DFT results

| compound | space group | functional | result |
|---|---|---|---|
| tetragonal VW4Si10 | #139 | DFT-r2SCAN | elastic constant (C11) 402 GPa; elastic constant (C12) 140 GPa; elastic constant (C13) 98.0 GPa; elastic constant (C33) 553 GPa; elastic constant (C44) 221 GPa; elastic constant (C66) 213 GPa |
| Sc4GeSe3 | Cmmm | DFT-r2SCAN | elastic constant (C11) 152 GPa; elastic constant (C12) 29.7 GPa; elastic constant (C13) 68.7 GPa; elastic constant (C22) 188 GPa; elastic constant (C23) 30.7 GPa; elastic constant (C33) 154 GPa |
| tetragonal AuSn5As4 | #139 | DFT-r2SCAN | elastic constant (C11) 119 GPa; elastic constant (C12) 65.9 GPa; elastic constant (C13) 29.7 GPa; elastic constant (C33) 149 GPa; elastic constant (C44) 18.9 GPa; elastic constant (C66) 61.6 GPa |
| TaPd6In | P4/mmm | DFT-r2SCAN | elastic constant (C11) 275 GPa; elastic constant (C12) 148 GPa; elastic constant (C13) 144 GPa; elastic constant (C33) 261 GPa; elastic constant (C44) 94.4 GPa; elastic constant (C66) 109 GPa |
| triclinic C6H11BrN2O | #2 | r2SCAN+rVV10 | elastic constant (C45) 0.5 GPa; elastic constant (C46) -0.7 GPa; elastic constant (C56) -0.4 GPa |
| monoclinic Ca2Rh3Si5 | #15 | DFT-r2SCAN | elastic constant (C44) 75.4 GPa; elastic constant (C55) 72.7 GPa; elastic constant (C66) 79.2 GPa; elastic constant (C15) 4.4 GPa; elastic constant (C25) 1.8 GPa; elastic constant (C35) -0.5 GPa |
| orthorhombic La4SbTe3 | #65 | r2SCAN+rVV10 | elastic constant (C44) 15.0 GPa; elastic constant (C55) 68.7 GPa; elastic constant (C66) 15.0 GPa |
| triclinic C6H7N2NaO6 | #2 | r2SCAN+rVV10 | elastic constant (C11) 45.4 GPa; elastic constant (C12) 14.4 GPa; elastic constant (C13) 20.8 GPa; elastic constant (C22) 32.2 GPa; elastic constant (C23) 19.7 GPa; elastic constant (C33) 48.1 GPa |